Simulation summary

According to PBEsol on rescaled r2SCAN geometries, I trapped at a vacancy of Ru in RuAl (space group Pm-3m) (remark: not checked against measurements; the lowest interstitial has a host atom off its site, which may take a high barrier to reach; the small cell strains the interstitial, raising its energy) has a log10 of the vacancies per host atom needed to trap half of the I (100 °C) of -83.9, a log10 of the vacancies per host atom needed to trap half of the I (400 °C) of -46.5 and a log10 of the vacancies per host atom needed to trap half of the I (800 °C) of -29.2.